DFT results

Q: What does rev-vdW-DF2 give for WOF surface species on an WSi$_{2}$(112) slab (tetragonal, Si-terminated) (remark: this method missed its lab check)?
A: The E$_{ad}$ (negative = bound) is -5.93 eV and the ΔE$_{form}$ (ref. W(s), HF(g), H$_{2}$O(g), H$_{2}$(g)) is -1.82 eV.